| Compound | System | Method | Remark | Zinc-67 quadrupolar coupling C_Q [MHz] |
|---|---|---|---|---|
| a-InGaZnO4 (low density, 5.24 g/cc) | Zn atom (bonded to 3 O at 1.80 to 2.04 Å), defect-free, melt-quenched sample 6 | r2SCAN with semicore states | such values missed their lab check; a learned potential made the glass; the sign means little, as η is near 1 | -51.1 |